Sc2ZrNi2 in P4/mbm; DFT (r2SCAN); abs(C_Q) for Zr 18.9 MHz; highest zero-field quadrupole resonance frequency of the Zr nuclei 5.68 MHz; nickel electric field gradient (V_zz) 7.16 ×10²¹ V/m²; quadrupole asymmetry parameter for nickel 0.38; abs(C_Q) for Ni 28.0 MHz; highest zero-field quadrupole resonance frequency of the Ni nuclei 14.4 MHz
CaPdGa4 in Cmcm; DFT (r2SCAN); formation energy per atom -0.52 eV per atom
Ca2CuNiN2 in Pmmm; DFT (r2SCAN); Ca 3d PDOS at E_F (states/eV/Ca atom) 0.070; Cu 3d PDOS at E_F (states/eV/Cu atom) 0.030; Ni 3d PDOS at E_F (states/eV/Ni atom) 0.68; N 2p PDOS at E_F (states/eV/N atom) 0.21
Rb2OsI2Br4 in Fmmm; r2SCAN+rVV10; m_e* 2.60 m_0